DFT results

OFR2 predicts that O_i^{×} in VTi9Si6 (P312, trigonal) (32-atom cell, μ_i = μ_i(pure element)) (remark: doubtful: it includes the strain energy of another functional's geometry) has a defect formation enthalpy ΔH_f of -5.60 eV. DFT-PBEsol gives Sn_Bi (site 2 of 2) in Bi2CsBr7 (P-1, triclinic) (substituted fraction x = 1/8) a theoretical largest energy gap near the Fermi level of 1.635 eV and a theoretical gap between the highest occupied and lowest unoccupied levels of 0.159 eV. r²SCAN+rVV10 predicts that As substituting for S (site 1 of 2) in CdS (Pmmn) (1 in 12) (remark: doubtful: the moment doesn't fit the electron count, so bands are partly filled on this k-mesh) has a total spin moment per cell of 0.775 μB and a maximum site-projected spin moment of 0.236 μB. DFT-PBEsol gives Al substituting for Co in VCo2Ga (Fm-3m) (1 in 16) an a-axis lattice constant of 5.710 Å, an avg. dopant–NN distance (8 neighbors) of 2.547 Å and a relative change in mean atomic volume of 1.385 %. SOGGA predicts that Nb substituting for Hg in stannite Cu2HgGeS4 (I-42m) (1 in 5) (remark: doubtful: it includes the strain energy of another functional's geometry) has a substitution energy E_sub of 0.32 eV. MACE-MPA-0 (machine-learned potential) gives Va_Al^{×} in AlZn2Ba (R-3m, rhombohedral) (32-atom cell, μ_i = μ_i(pure element)) a defect formation enthalpy ΔH_f of 0.95 eV. DFT-r2SCAN gives the (010) surface of Al2Cu (P21/m) (5.6 Å film) a mean nearest-neighbor separation of 2.436 Å, an extent of the slab's atomic coordinates along the surface normal of 4.440 Å and a shortest interatomic distance of 2.394 Å. DFT-r2SCAN predicts that a neutral P vacancy in Nb4ZnC2P (P-6m2) (32-atom cell, from the pure elements) has a defect formation enthalpy ΔH_f of 3.00 eV.